Q: What does r²SCAN give for LaCu4In8 (space group I4/mmm, No. 139)?
A: The mean Bader effective charge Q_B of La is 1.34 e, the mean Bader effective charge Q_B of Cu is -0.24 e and the mean Bader effective charge Q_B of In is -0.05 e.

Q: What does r²SCAN give for Sr2Al2Si3 (space group C2/m, No. 12)?
A: The C44 is 37.8 GPa, the C55 is 39.1 GPa, the C66 is 26.1 GPa, the C15 is -10.5 GPa, the C25 is 7.8 GPa and the C35 is -7.9 GPa.